1. NaNi$_2$AlO$_6$ [C2/m, monoclinic]: r2SCAN formation energy from the elements -1.7 eV/atom
2. NiBe$_3$ [Pmma, orthorhombic]: r2SCAN formation energy from the elements -0.3 eV/atom
3. lead terbium telluride (PbTb5Te5) [C2/m]: r2SCAN+rVV10 formation energy from the elements -1.5 eV/atom
4. W$_3$MoTe$_8$ [P6$_3$/mmc, hexagonal]: r2SCAN+rVV10 formation energy from the elements -0.1 eV/atom
5. ZnGaO(PO$_4$) [Pnnm, orthorhombic]: r2SCAN formation energy from the elements -2.1 eV/atom
6. RuBe4Al [F-43m]: r2SCAN-L formation energy from the elements -0.4 eV/atom
7. GaAl2C [R-3m]: r2SCAN formation energy from the elements 0.0 eV/atom
8. KGa$_5$SnP$_6$ [P3m1, trigonal]: HSE06 formation energy from the elements -0.5 eV/atom
9. Cu$_4$BeP$_2$ [Ibam, orthorhombic]: r2SCAN formation energy from the elements 0.0 eV/atom
10. ScHfN2 [R-3m]: r2SCAN formation energy from the elements -2.1 eV/atom
11. ScOBr [Pnma]: r2SCAN+rVV10 formation energy from the elements -3.0 eV/atom
12. SnC$_2$NH$_8$I$_2$Br [P1, triclinic]: optB86b-vdW formation energy from the elements -0.3 eV/atom
13. NiCd [P4/mmm, tetragonal]: r2SCAN formation energy from the elements 0.1 eV/atom
14. LaPo [Fm$\bar{3}$m, cubic]: r2SCAN formation energy from the elements -1.5 eV/atom
15. Bi$_3$Os$_2$ReO$_{11}$ [Pnnn, orthorhombic]: r2SCAN formation energy from the elements -1.3 eV/atom
16. NaLiSi$_2$ [C2/c, monoclinic]: r2SCAN formation energy from the elements -0.1 eV/atom